Calculated properties

gaseous AlMe2(AsH3), name: (arsine)dimethylaluminium; G0W0@ωB97X-D3(BJ)//ωB97X-D3(BJ) (remark: not checked against measurements); vertical ionization energy from occupied level 1 (counted from the HOMO, degenerate levels as one) 6.3 eV; vertical ionization energy from occupied level 2 (counted from the HOMO, degenerate levels as one) 9.5 eV; vertical ionization energy from occupied level 3 (counted from the HOMO, degenerate levels as one) 9.8 eV; vertical ionization energy from occupied level 4 (counted from the HOMO, degenerate levels as one) 10.5 eV; vertical ionization energy from occupied level 5 (counted from the HOMO, degenerate levels as one) 12.9 eV; vertical ionization energy from occupied level 6 (counted from the HOMO, degenerate levels as one) 13.2 eV
gaseous Te(NEt2)(OH)⁻, doublet, anion of: (diethylamido)(hydroxo)tellurium; ωB97X-D3(BJ); zero point energy (ZPE) 4.079 eV
a-In-Zn-O (cation ratio In:Zn = 1:2), O atom (of those within 4 Å) whose 1s level changes most at an O vacancy holding one H (charge -1; with two electrons trapped on metals); DFT (r2SCAN) (remark: such values missed their lab check; a learned potential made the glass; most sites may ionize in a larger cell; some sites include a lasting rearrangement of the glass; most sites are probably less stable than at charge +1); average magnitude of C_Q = e²qQ/h for ¹⁷O over the 6 sites with a bonding environment of 1 In and 3 Zn 2.50 MHz; site-averaged ¹⁷O quadrupolar coupling magnitude abs(C_Q) over 3 sites bonded to 4 Zn 2.47 MHz
amorphous HfO2 with 6.7 OH per nm², C atom (bonded to 2 H and 2 C; one of 2 alike) of intact adsorbed butanal, coverage 0.84 per nm²; r2SCAN ΔSCF on r2SCAN+rVV10 geometries (remark: not checked against measurements; one small patch, and a learned potential made the glass; a bond of the surface opens); core-level C 1s binding-energy shift (relative to C bonded to 2 H and 2 C in gaseous butanal, a mean over 2 such atoms) -1.59 eV; initial-state part of the C 1s shift (relative to C bonded to 2 H and 2 C in gaseous butanal, a mean over 2 such atoms) -0.48 eV; final-state (screening) part of the C 1s shift (relative to C bonded to 2 H and 2 C in gaseous butanal, a mean over 2 such atoms) -1.11 eV
Mo [Im-3m], Rh on Mo's site at the ⟨100⟩ edge dislocation, Burgers vector ⟨100⟩, line along ⟨011⟩, glide plane (011), one defect per 8.9 Å of line; DFT-PBEsol (remark: the same calculation in r2SCAN missed its lab check in other metals); binding energy to the dislocation (positive = attractive) 1.43 eV
SiBr2(CH3)2(a) → SiBr2CH3(a) + CH3(a) on the tungsten (110) surface; harmonic transition-state theory on r2SCAN+rVV10//rev-vdW-DF2 (remark: the same calculation in rev-vdW-DF2 missed its lab check on barriers; the path may rise further; only an estimate, as no saddle converged; further bonds break past the saddle); log10(kf/s⁻¹) at 200 °C 8.0; log10(kf/s⁻¹) at 300 °C 8.8; log10(kf/s⁻¹) at 400 °C 9.3; log10 of the reverse rate coefficient in s⁻¹ per surface site at 300 °C, for unit coverages of the reacting species -7.2; log₁₀ of the surface reaction probability per collision from the gas phase at 300 °C 0.0
monoclinic zirconia [P21/c], Ta-Ga pair (Ta(Zr)–Ga(Zr)), charge +1, spin 1/2, about C1 symmetry, nucleus: Zr with 7 O at 2.04 to 2.27 Å, 2.27 Å from the atom with the most spin; hybrid DFT (HSE06) (remark: a lower, rearranged state exists; the isotropic part is numerically unsure by about 3 MHz; the isotropic part lacks core polarization); ⁹¹Zr isotropic hyperfine coupling constant 9.53 MHz
NiSi [Pnma], Hf on Ni's site; optB86b-vdW on r2SCAN geometries (remark: not checked against measurements); heat of solution of hafnium (references: bulk Hf and bulk Ni) 2.16 eV
the reaction HfH(cyclo[CCHCHCHCH])Cp(NH)* → Hf(cyclo[CCHCHCHCH])Cp(NH)* + H* on Hf/N-terminated HfN(100); harmonic transition-state theory on rev-vdW-DF2 (remark: this method missed its lab check on barriers); log10(kf/s⁻¹) at 200 °C 6.4; log10(kf/s⁻¹) at 300 °C 7.5; log10(kf/s⁻¹) at 400 °C 8.3; log10 of the reverse rate coefficient in s⁻¹ per surface site at 300 °C, for unit coverages of the reacting species 10.4
Fd-3m silicon host with manganese impurities at 3.12% occupancy of the Si site (1.5×10²¹ cm⁻³), periodic dopants in charge state q = 0, undoped lattice parameters from r2SCAN, w/o SOC; DFT (r2SCAN) (remark: not checked against measurements; its carriers are neither clearly free nor bound); change in energy on doping of the lowest minority-spin level arising from the splitting of the conduction band edge -0.011 eV; share of the minority-spin CBM spectral weight carried by the lowest split level 77 %; energy shift on doping of the second-lowest component of the split conduction band minimum in the minority-spin channel 0.786 eV; spectral weight of the next-to-lowest minority-spin level formed by the splitting of the bottom of the conduction band 10 %
ZnF2(110) slab with one more ZnF2 unit, reaction Zn(HCOO)* + F* → ZnF(HCOO)(g) at the added Zn atom (originally bonded to 5 F), cell area 1.65 nm²; r2SCAN+rVV10 (remark: not checked against measurements); energy to desorb the etch product 2.99 eV
a-In-Zn-O (cation ratio In:Zn = 1:3), Zn atom (bonded to 4 O; 2.42 Å from the defect) at two interstitial H from a split H2 (charge 0; as one H on metal and a hydroxyl; the metals nearest to either H are Zn at 1.6 Å, Zn at 2.3 Å, Zn at 2.4 Å, Zn at 2.4 Å and Zn at 2.6 Å); LAK on r2SCAN geometries (remark: such values missed their lab check; a learned potential made the glass); ⁶⁷Zn quadrupole coupling C_Q (eQV_zz/h) 8.2 MHz
a-In-Ga-O (cation ratio In:Ga = 1:1), O atom (bonded to 1 In and 2 Ga; 2.86 Å from the defect) at an O vacancy (charge +2; the missing O was bonded to 3 In and 1 Ga; nearest metals In at 2.4 Å, In at 2.4 Å, Ga at 2.5 Å, In at 2.6 Å and Ga at 3.1 Å); LAK on r2SCAN geometries (remark: such values missed their lab check; a learned potential made the glass; includes a lasting rearrangement of the glass); ¹⁷O NMR quadrupolar coupling parameter C_Q 2.87 MHz
zinc-blende gallium arsenide, Rh interstitial defect (Rh(i)), spin state with total moment 1 μB for defect charge 0 and 0 μB for defect charge -1; HISS (remark: one vibration describes it poorly; such values missed their lab check); Huang–Rhys factor on the q = 0 potential energy surface, starting from the q = -1 structure 47; ħω_eff, charge state q = 0, along the 0/-1 configuration coordinate 9 meV; Huang–Rhys factor on the q = -1 potential energy surface, starting from the q = 0 structure 69; ħω_eff, charge state q = -1, along the 0/-1 configuration coordinate 8 meV
clean C54-TiSi2(001), F atom (bonded to Si) of intact adsorbed SiF2, adsorbed at a surface density of 0.64 × 10¹⁴ per cm²; RPBE ΔSCF on r2SCAN+rVV10 geometries (remark: its lab check passed, but had no case like this; the thin slab distorts; the surface is metastable, as it has a lower form; a bond of the surface opens); F 1s core-level binding energy relative to EF (calibrated against one experimental peak) 685.90 eV
cluster of 3 Fe atoms on α-cristobalite SiO2(101) terminated by 2.4 OSi(CH3)3 and 2.4 OH groups per square nanometer, energetically preferred 3D or upright adsorption geometry; r2SCAN+rVV10 (remark: may include a change of the surface itself; an atom lies within the surface); d_min(Fe-Fe) in the cluster 2.22 angstrom; shortest bond length to surface H 2.12 angstrom; total Bader charge of the cluster 0.30 e; ms of the cluster (Hirshfeld, net) 9.8 Bohr magnetons; cluster adhesion energy referenced to the unrelaxed gas-phase cluster in its supported shape (positive means bound) 1.37 eV